Calculated properties

crystal; theory; depth of the valence band maximum below the vacuum level [eV]; χ [eV]
Si(111) terminated with 2/3 H and 1/3 Sb; VASP (HSE06); 5.13; 3.96